First-principles data

the RuAl(110)/N/RuAl(110) sandwich (CsCl-type RuAl, 12.7 N atoms per nm²) (bottom-up layer sequence, 0° between close-packed rows) was studied in PBEsol + Landauer transport (remark: the same calculation in r2SCAN missed its lab check on sharp joins of pure metals; an idealized interface; its magnetic state is unsure; a lower structure may exist), where its specific resistance of one spin channel alone (spin up) equals 5.74 fΩ m² and its specific resistance of one spin channel alone (spin down) equals 5.74 fΩ m².

Within LDA + Landauer transport, nickel at a Σ7 (321)[-111] symmetrical tilt grain boundary in face-centered cubic rhodium (taking the place of rhodium atoms, 1.23 solute atoms per square nanometre) (remark: the same calculation in r2SCAN missed its lab check on pure metals' clean boundaries; what a magnetic solute adds depends strongly on the functional; the functionals differ on the solute's moment; may not be converged; its magnetic state is unsure) is found to have a specific resistance of one spin channel alone (spin up) of 0.986 fΩ m² and a specific resistance of one spin channel alone (spin down) of 0.986 fΩ m².